| Formula | Space group | System | Method | Remark | Formation energy E_f [eV] |
|---|---|---|---|---|---|
| CdZnC4N4S4 | I-4 | neutral N-on-S antisite, 28-atom cell, from the pure elements | MACE-MPA-0 (machine-learned potential) | doubtful: it relaxed to a cell whose proportions differ from the given one's by over 8% | 1.33 |
| ordered Zr0.25Ti0.75Si2 | #38 | neutral V_Si (next to 6 Si, 4 Ti and 2 Zr), 36-atom host supercell, chemical potentials taken from the elemental phases | revPBE | doubtful: it includes the strain energy of another functional's geometry | 0.94 |
| ordered Ge0.75Si0.25O2 | #12 | neutral V_Si, 48-atom host supercell, chemical potentials taken from the elemental phases | DFT (PBEsol) | - | 14.88 |
| GeSi2 | #12 | neutral V_Ge, biaxially strained by -3% in the (001) plane ({311} in cubic notation), cell of 36 atoms, germanium-rich conditions | PBE+D3(BJ) | doubtful: it includes the strain energy of another functional's geometry | 2.46 |
| Y2Sc3AlN6 | Cm | neutral N vacancy (next to 1 Al), 36-atom cell, from the pure elements | DFT (PBEsol) | - | 3.58 |
| Li3PS2Se2 | #113 | neutral Li_Se, 32-atom host supercell, chemical potentials taken from the elemental phases | PBE+D3 | doubtful: it includes the strain energy of another functional's geometry | 0.80 |
| HfSSe | #11 | neutral V_Se, 24-atom host supercell, chemical potentials taken from the elemental phases | optB88-vdW | doubtful: it includes the strain energy of another functional's geometry | 3.58 |
| Zr2HfCN2 | #156 | neutral V_Hf, 24-atom host supercell, chemical potentials taken from the elemental phases | LAK | doubtful: it includes the strain energy of another functional's geometry | 4.42 |
| Zn3S2Se | #156 | neutral S_Zn (site 5 of 6), 36-atom host supercell, chemical potentials taken from the elemental phases | DFT (PBEsol) | - | 3.35 |
| 2H-tungsten diselenide | - | neutral Se_i, W-rich chemical potentials, 24 atoms per supercell, biaxial ε∥ = +0.5% in (0001) | DFT (r2SCAN) | doubtful: it includes the strain energy of another functional's geometry | 5.38 |
| MgCaC4 | #8 | neutral V_C (site 4 of 4), 24-atom host supercell, chemical potentials taken from the elemental phases | DFT (PBEsol) | doubtful: it includes the strain energy of another functional's geometry | 2.69 |
| WTaSSe3 | #156 | neutral V_S, 24-atom host supercell, chemical potentials taken from the elemental phases | optB88-vdW | doubtful: it includes the strain energy of another functional's geometry | 3.46 |
| Mn2NH | #166 | neutral V_H, 28-atom host supercell, chemical potentials taken from the elemental phases | DFT (PBEsol) | doubtful: it includes the strain energy of another functional's geometry | 0.42 |
| SnSi5C4Ge2 | #156 | neutral V_Ge (3-fold site), 48-atom host supercell, chemical potentials taken from the elemental phases | DFT (r2SCAN) | doubtful | -1.44 |
| calcite-type GaBO3 | R-3c | neutral B-on-Ga antisite, 40-atom cell, from the pure elements | DFT (PBEsol) | - | 2.08 |
| AlGa2In5Sb8 | #38 | neutral In_Sb (next to 2 Ga and 2 In), 32-atom host supercell, chemical potentials taken from the elemental phases | DFT (PBE) | - | 1.24 |